When the band of the bend of CH bonded to two C and Hf (the 3rd highest in wavenumber of 4 such; 6 modes per cell) at the reacting site after the step O-H* + Hf(MeCp)2Me(OMe) → O-Hf(MeCp)2Me* + MeOH on OH-terminated α-cristobalite SiO2(101) with 4.9 single Si-OH groups per nm² (cell covering 1.6 square nanometres) is calculated with r²SCAN+rVV10 (remark: the product may have lower forms), the share of the named motion in the band is 78 %.